(0001)-oriented α-Al2O3 with a hydroxylated surface (15.3 bridging OH sites/nm²), band of the O-H stretch of OH bonded to two Al (one mode per cell) at the reacting site after the step O-SiMe3* + Al2Me6 → O-Al2Me5* + SiMe4 (earlier: SiMe3(NMe2) binds at O-H and loses NMe2 as HNMe2), in-plane cell area of 1.4 nm² by r2SCAN+rVV10 (remark: not checked against measurements; the product may have lower forms) -> per-cell infrared absorption intensity for light polarized normal to the surface 5.9 km/mol
β-Si3N4(10-10) with 4.5 NH2 and 4.5 NH per nm², band of the scissor of NH2 bonded to Si (one mode per cell) at the reacting site after the step N-H* + SiMe3(NMe2) → N-SiMe3* + HNMe2, 1.3 nm² cell by PBEsol (remark: not checked against measurements; the product may have lower forms) -> per-cell infrared absorption intensity for light polarized normal to the surface 5.6 km/mol
InGaZnO4 (amorphous, surface OH: 6.9 nm⁻²), band of the bend of OH bonded to Ga (the higher in wavenumber of 2 such; one mode per cell) at the reacting site before the step O-GaMe2* + H2O → O-GaMe(OH)* + CH4 (earlier: GaMe3 binds at O-H and loses Me as CH4), in-plane cell area of 1.2 nm² by PBEsol (remark: not checked against measurements; one small patch, and a learned potential made the glass; noisy force constants; rough, from few k-points) -> absolute IR intensity A per cell (E ∥ surface, both directions summed) 120 km/mol
clean W(110), band of the antisymmetric N-C stretch of CH3 bonded to N (mixed with the rock of CH3 bonded to N; the higher in wavenumber of 2 such; one mode per cell) at the reacting site after the step SiMe3(NMe2) → SiMe3* + NMe2*, in-plane cell area of 1.1 nm² by rev-vdW-DF2 (remark: not checked against measurements; the product may have lower forms) -> per-cell infrared absorption intensity for light polarized normal to the surface 0.0 km/mol
alpha-cristobalite SiO2 (101) surface carrying 4.9 × 10¹⁴ single silanols/cm², band of the Si-O stretch of O bonded to Hf and Si (mixed with the Hf-O stretch of O bonded to Hf and Si; one mode per cell) at the reacting site after the step O-HfCl3* + O → O-HfOCl2* + Cl (earlier: HfCl4 binds at O-H and loses Cl as HCl), in-plane cell area of 1.6 nm² by PBEsol (remark: not checked against measurements; the product may have lower forms) -> per-cell infrared absorption intensity for light polarized normal to the surface 26 km/mol
clean p(2×2)-reconstructed Si(100) surface with asymmetric dimers, band of the symmetric N-C stretch of CH3 bonded to N (mixed with the rock of CH3 bonded to N; the higher in wavenumber of 2 such; 2 modes per cell) at the reacting site after the step HfCp(NMe2)3 → Hf(C5H5)(NMe2)2* + NMe2*, in-plane cell area of 1.2 nm² by PBEsol (remark: not checked against measurements; the product may have lower forms; rough, from few k-points) -> absolute IR intensity A per cell (E ∥ surface, both directions summed) 160 km/mol
hydroxylated (-111) face of monoclinic-phase HfO2 with singly coordinated OH at 2.3 nm⁻² and bridging OH at 2.3 nm⁻², band of the Hf-O stretch of O bonded to Hf and Si (one mode per cell) at the reacting site after the step O-H* + SiMe3Cl → O-SiMe3* + HCl, in-plane cell area of 1.3 nm² by PBEsol (remark: not checked against measurements; the product may have lower forms; less sure, as it couples to atoms that were held; rough, from few k-points) -> absolute IR intensity A per cell (E ∥ surface, both directions summed) 57 km/mol
clean Mo(110), band of the rock of CH3 bonded to C (mixed with the torsion of CH3 bonded to C; skeletal bend at CH bonded to two C and N; the 8th highest in wavenumber of 8 such; one mode per cell) at the reacting site after the step SiH3(NiPr2) → SiH3* + NiPr2*, in-plane cell area of 1.1 nm² by PBEsol (remark: not checked against measurements; the product may have lower forms) -> per-cell infrared absorption intensity for light polarized normal to the surface 0.0 km/mol
hydroxylated monoclinic ZrO2(-111), with 4.5 bridging OH per nm², band of the O-H stretch of OH bonded to Hf and two Zr (one mode per cell) at the reacting site after the step O-HfCl3* + H2O → O-HfCl2(OH)* + HCl (earlier: HfCl4 binds at O-H and loses Cl as HCl), 1.3 nm² cell by rev-vdW-DF2 (remark: not checked against measurements; the product may have lower forms) -> per-cell infrared absorption intensity for light polarized normal to the surface 7.8 km/mol
clean Ru(0001), band of the symmetric Co-C stretch of CH bonded to two C and Co (one mode per cell) at the reacting site after the step CoCp(CO)2 → Co(C5H5)(CO)* + CO*, in-plane cell area of 1.0 nm² by PBEsol (remark: not checked against measurements; the product may have lower forms) -> per-cell infrared absorption intensity for light polarized normal to the surface 2.2 km/mol
OH/H-terminated AlN(10-10) (one OH on each surface Al, one H on each surface N), band of the Hf-Cl stretch of Cl bonded to Hf (2 modes per cell) at the reacting site after the step O-H* + HfCl4 → O-HfCl3* + HCl, in-plane cell area of 0.9 nm² by PBEsol (remark: not checked against measurements; the product may have lower forms; less sure, as it couples to atoms that were held) -> per-cell infrared absorption intensity for light polarized normal to the surface 30 km/mol
clean Rh(111), band of the rock of CH3 bonded to N (the highest in wavenumber of 3 such; one mode per cell) at the reacting site before the step NMe2* + H* → HNMe2 (earlier: HNMe2 dissociates at a bond to H), in-plane cell area of 1.0 nm² by r2SCAN+rVV10 (remark: not checked against measurements) -> per-cell infrared absorption intensity for light polarized normal to the surface 0.7 km/mol